Calculated properties

With DFT-PBEsol, we obtain for MoAg2 (space group Immm) an energy of formation of 0.60 eV per atom.

Calculations on Na2YBiO4 (space group P2/m) with DFT-HSE06 (remark: doubtful: it includes the strain energy of another functional's geometry) yield an energy of formation of -2.10 eV per atom.

With PET-OMat-S (machine-learned potential), we obtain for MgGeAs2 (space group I-42d) an energy of formation of -0.26 eV per atom.

With DFT-HSE06, we obtain for CrCdSi4O10 (space group P4/ncc, tetragonal) an energy of formation of -2.58 eV per atom.